Computed values

At the r2SCAN+rVV10 level, the band of the O-H stretch of weakly hydrogen-bonded OH bonded to Si (the lower in wavenumber of 2 such; 2 modes per cell) at the reacting site before the step O-SiMe3* + Si2Cl6 → O-Si(SiCl3)Cl2* + SiMe3Cl (earlier: SiMe3(NMe2) binds at O-H and loses NMe2 as HNMe2; SiCl3 = trichlorosilyl) on OH-terminated α-cristobalite SiO2(101) with 4.9 single Si-OH groups per nm² (cell area 1.6 nm²) (remark: not checked against measurements) shows an infrared intensity (per cell, field normal to the surface) of 31 km/mol.